{"compound": "4H-SiC", "system": "substitutional nitrogen on the carbon site paired with substitutional chlorine on the carbon site (N_C–Cl_C), 4H polytype, charge +1, spin 1/2, on the hexagonal site of C and the hexagonal site of C, about C1 symmetry, nucleus: C with 4 Si at 1.83 to 1.91 Å, 1.83 Å from the atom with the most spin", "method": "DD-PBE0 on HSE06 geometries", "A_iso(¹³C) [MHz]": 30.3, "anisotropic ¹³C HFC A_aniso (A∥ = A_iso + 2A_aniso) [MHz]": 1.58, "integrated spin magnetization in the atom's Voronoi volume [electrons]": 0.029}